GaN, As–Mn defect pair (As_N–Mn_Ga), charge +1, spin 3/2, about Cs symmetry, nucleus: Ga with 4 N at 1.93 to 1.95 Å, 3.29 Å from the atom with the most spin, mean of 2 alike by HSE (remark: the isotropic part lacks core polarization) → ⁶⁹Ga A-tensor eigenvalue of least magnitude 19.3 MHz, ⁶⁹Ga A-tensor eigenvalue of intermediate magnitude 19.9 MHz, ⁶⁹Ga principal hyperfine coupling constant (largest in magnitude) 24.3 MHz
monoclinic ZrO2 [P21/c], Be on Zr's site, charge -1, spin 1/2, about C1 symmetry, nucleus: Zr with 7 O at 2.05 to 2.21 Å, 2.2 Å from the atom with the most spin by HSE (remark: this charge is never the stable one; the isotropic part lacks core polarization) → ⁹¹Zr anisotropic hyperfine coupling constant b (A∥ = a + 2b) -0.83 MHz
fluorinated m-HfO2(-111), F areal density 18.3 × 10¹⁴ cm⁻², ligand transfer F* + In(CH3)3 → CH3* + InF(CH3)2, which hands CH3 to a top Hf atom (originally bonded to 5 F and 3 O), 1.31 nm² slab cell by ωB97M-V//r2SCAN+rVV10 (remark: r2SCAN+rVV10 missed its lab check on barriers; a barrierless path may exist; a lower path may exist; the starting site has a lower form; the surface is metastable, as it has a lower form) → ΔE‡ relative to the adsorbed state 0.54 eV, E_TS − E_separated reactants -0.12 eV, reverse barrier from the adsorbed products 0.75 eV
reaction Ru(EtCp)2(g) + 1/2 [Al(N(CH3)2)3]2(g) → RuAl(s) + 2 cyclo[C(CHCH3)CHCHCHCH](g) + 3 CH3NCH2(g) + 5/2 H2(g) by ωB97M-V with measured sublimation enthalpies and rev-vdW-DF2's formation energy of the solid (remark: this method missed its lab check) → enthalpy of reaction at 298 K 6.60 eV
dissociation of adsorbed SiH4 into adsorbed SiH3 and adsorbed H on the Si-terminated (111) surface of CoSi2 precovered with 4.0 cyclopentadienyl (Cp) per nm², slab cell with a surface area of 1.49 nm² by rev-vdW-DF2 (remark: this method missed its lab check on clean surfaces' barriers; the layer has a lower arrangement that the search missed; the barrier may be too high, as the path starts above the reactants' lowest state; the saddle has no imaginary mode on a rigid slab; the layer rearranges into a higher form than its reference, and a lower one may exist; DFT didn't follow the whole path) → E_TS − E_IS, with the adsorbed reactant as initial state 0.55 eV, TS energy vs. gas-phase reactant 0.28 eV
Sn substituting for one Ti atom 1.3 Å beneath the Si-terminated (021) surface of C49-TiSi2, cell axes a < c < b, Sn moves off the lattice site on relaxation by rev-vdW-DF2 (remark: this method missed its lab check on pure metals; the real surface would probably be partly covered by its own adatoms) → Sn-for-Ti substitution energy vs. α-Sn(s) and Ti(s) 2.24 eV
adsorbate-free Cu(111), reaction Co(C5H5)(CO)* → Co(C5H5)* + CO* (further dissociation; following CoCp(CO)2 → Co(C5H5)(CO)* + CO*; the grafted Co is bonded to three Cu of the surface), in-plane supercell area 0.88 nm² by rev-vdW-DF2//r2SCAN+rVV10 (remark: not checked against measurements) → ΔE‡ 1.11 eV, reverse activation energy 0.13 eV
bulk AlN (P63mc) in which tellurium occupies 2.78% of the nitrogen positions (impurity density 1.3×10²¹ cm⁻³), supercell with periodic neutral dopants, lattice constants from r2SCAN for the undoped host, m site, no spin-orbit by TASK on r2SCAN geometries (remark: not checked against measurements) → scattering potential of the dopant for conduction electrons (product of cell volume and r.m.s. matrix element, wave vector change 0.63 Å⁻¹, 0.80 eV from the band edge) 88 eV Å³
GeSe (amorphous), reaction Ge-Ge + NH3 → Ge-NH2 + H-Ge of one molecule with one Ge-Ge bond, at one representative 2.64 Å bond, attacked Ge coordinated to 2 Se and 1 Ge, leaving Ge coordinated to 2 Se and 2 Ge at 109°, 111° and 131° to that bond by r2SCAN+rVV10 (remark: this method missed its lab check on reaction energies; a learned potential made the glass; other bonds change too; includes a lasting rearrangement of the glass) → reaction free energy ΔG (T = 25 °C, p = 1 bar for each gas) 2.38 eV, reaction free energy ΔG (T = 400 °C, p = 1 bar for each gas) 3.02 eV, reaction free energy ΔG (T = 900 °C, p = 1 bar for each gas) 3.81 eV
the aqueous cleavage of the Si-O bond of SiF3-OSn(OH)3 (a cluster model of a silicate of Sn) by OH⁻, 3 further explicit waters, etchant at 1 mol/L, an alternative to the lowest path found, associative path by ωB97M-V/SMD//B3LYP-D4 (remark: this method missed its lab check; the metal has fewer neighbors than in many solids, so may react far more easily than its film; the metal may hold too few waters; forms with a further bridge, which can be much lower, were left out) → activation free energy at 25 °C (largest rise from the reactants or any earlier minimum) 32.7 kJ/mol
amorphous GaZnO_x (Ga/Zn = 1/2), O atom (neighbours Ga at 1.87 Å (which has 4 O), Zn at 1.98 Å (4 O), Zn at 2.00 Å (4 O), Zn at 2.09 Å (4 O)), defect-free quenched configuration #2, spectral broadening 1 eV, measured ZnO peak used as the energy calibration standard by r2SCAN with a full core hole (remark: not checked against measurements; a learned potential made the glass) → O K-edge XANES peak height (absolute cross section, peak 1 of 2) 0.85 Mb, σ_abs at O K-edge peak 2 of 2 1.40 Mb
surface reaction SiH2I2_ad → SiHI2_ad + H_ad on Si-terminated NiSi2(111) in the presence of 8.7 coadsorbed Cl per nm², slab cell with a surface area of 1.15 nm² by harmonic transition-state theory on r2SCAN+rVV10//rev-vdW-DF2 (remark: the same calculation in rev-vdW-DF2 missed its lab check on clean surfaces' barriers; the surface itself rearranges; an adsorbed state may be short-lived; the layer rearranges into a higher form than its reference, and a lower one may exist) → log10 of the reverse rate constant in s⁻¹ at 300 °C, per site at unit coverages 4.0
O vacancy near the interface of SiO2 deposited on the polar faces of Al0.25Ga0.75N, 1.1 Å into the amorphous SiO2 from interface 2, the N face, (000-1), of Al0.25Ga0.75N against SiO2, total charge +1, reaction: Si-H-Si → Si-Si + H on a nearby anion by HISS (remark: one path at one site in one model; not checked against measurements) → forward reaction barrier 2.98 eV, reverse activation energy 1.70 eV, energy of reaction (final minus initial state) 1.28 eV
amorphous In-Ga-Zn oxide (In:Ga:Zn = 2:1:2), O atom (neighbours Ga at 1.82 Å (which has 4 O), Zn at 2.01 Å (4 O), In at 2.28 Å (5 O), In at 2.46 Å (6 O); 3.28 Å from the defect) at an O vacancy (charge +2; the missing O was bonded to 3 In; nearest metals In at 2.3 Å, In at 2.4 Å, In at 2.5 Å, Zn at 3.2 Å and In at 3.4 Å) by r2SCAN with a full core hole (remark: such values missed their lab check; a learned potential made the glass; includes a lasting rearrangement of the glass) → ΔE_onset (O K-edge XAS, relative to the same atom without the defect) -0.03 eV, centre-of-gravity shift of the O K-edge absorption spectrum with respect to the same atom in the defect-free cell -0.32 eV
AlN(10-10), with one NH2 on each top Al and one H on each top N, band of the Al-N stretch of NH2 bonded to Al (2 modes per cell) at the reacting site before the step N-H* + SiMe3(NMe2) → N-SiMe3* + HNMe2, 0.9 nm² cell by GGA-PBEsol → d_avg of the bonds involved in the stretching mode 1.843 angstrom
amorphous InZnO_x (In/Zn = 2/1), O atom (bonded to 3 In and 1 Zn at 1.96 to 2.42 Å), quenched, defect-free, sample ID 8 by LAK on r2SCAN geometries (remark: such values missed their lab check; a learned potential made the glass; the sign means little, as η is near 1) → ¹⁷O quadrupolar coupling constant C_Q 2.33 MHz
ordered Hf0.5Zr0.5O2 [Pc, monoclinic], Fe substituting for Hf, net magnetization 4 μB (q = +2), 5 μB (q = +1), metastable geometry for q = +2 by r²SCAN (remark: the same atoms are lower as another defect; may be a broken-symmetry spin state; the spin is unsure; a lower electronic state was found; from an extrapolated curve; such values missed their lab check) → lattice relaxation energy in charge state +2, starting from the relaxed structure of charge state +1 1.04 eV, S (q = +2, from the q = +1 geometry) 24
tetragonal (P42/nmc) HfO2 with Y on 6.25% of the cation sites and compensating vacancies on 1.56% of the O sites, clamped to the polar phase's (111) plane at -2% biaxial strain, in its own lowest orientation, one quasi-random Hf30Y2O63 cell by r²SCAN (remark: the same calculation in r2SCAN+rVV10 missed its lab check; the tetragonal cell is distorted, and is tetragonal only on average) → total energy difference with respect to the Pca2_1 ferroelectric film 18.3 meV per formula unit
AlN in the flat-layer P6_3/mmc-type hexagonal structure (planarity imposed), with Ca on 8.33% and Hf on 8.33% of cation sites, -3% biaxial strain relative to the wurtzite phase's (0001) plane, one Al40Ca4Hf4N48 SQS cell by r2SCAN+rVV10 → effective coordination number of N 3.1, average length of bonds to N 1.806 angstrom
zincblende Si0.5Ge0.5, vacancy–O defect pair (Va_Ge–O_i), ordered compound, not a random alloy, M_tot(q = 0) = 0 μB, M_tot(q = -1) = 1 μB, q = -1 in a local, not global, energy minimum by HISS (remark: such values missed their lab check) → photoluminescence linewidth at 0 K for recombination of a conduction-band electron with the defect in charge state 0 0.12 eV, FWHM at 0 K of the luminescence from hole capture by a centre of charge -1 0.10 eV
NH3-assisted H2O2 oxidation of the Si-Si bond of the Si model cluster SiH2(SiH3)-SiH3 in aqueous solution, alternative pathway (not the lowest found), stepwise oxidation, +3 explicit H2O, 1 M etchant preassociated by LC-ωPBE-D3(BJ)/SMD//B3LYP-D4 (remark: this method missed its lab check; rough, as a constrained structure stands in for a saddle) → activation free energy at 25 °C (largest rise from the reactants or any earlier minimum) 117.4 kJ/mol
gas-phase oxidative addition IrCp + NH3 → IrH(NH2)Cp by ωB97M-V//ωB97X-D3(BJ) (remark: this method missed its lab check on transition metals' reaction enthalpies; strong spin-orbit coupling is left out) → enthalpy of reaction at 298 K -289.9 kJ/mol, Gibbs free energy of the products relative to the reactants at 100 °C and 1 bar -223.3 kJ/mol, Gibbs free energy of the products relative to the reactants at 200 °C and 1 bar -205.5 kJ/mol, Gibbs free energy of the products relative to the reactants at 300 °C and 1 bar -187.9 kJ/mol, Gibbs free energy of the products relative to the reactants at 400 °C and 1 bar -170.5 kJ/mol
α-cristobalite SiO2(101) with a single-silanol density of 4.9 nm⁻², reaction O-AlEt2* + H2O2 → O-AlEt(OOH)* + C2H6 (co-reactant's ligand exchange; following O-H* + AlEt3 → O-AlEt2* + C2H6; the grafted Al is bonded to one O and one OH of the surface), A_cell = 1.63 nm² by RPBE//r2SCAN+rVV10 (remark: not checked against measurements; includes a rearrangement after desorption) → desorption energy of the gas-phase product -0.52 eV
clean (111) surface of platinum, W atom (in Cl3W; bonded to 3 Cl, and to 3 Pt of the surface) of the adsorbed product of the step WCl4* → WCl3* + Cl* (earlier: WCl5 dissociates at its bond to Cl), θ = 0.94 nm⁻² by PBEsol ΔSCF on r2SCAN+rVV10 geometries (remark: its lab check passed, but had no case like this; the program warned about the relaxation's electronic state; its calibration, in a metal, may not carry over; the product may have lower forms; less sure for a transition metal in a compound) → BE(W 4f7/2) relative to the Fermi edge with single-line experimental calibration 32.98 eV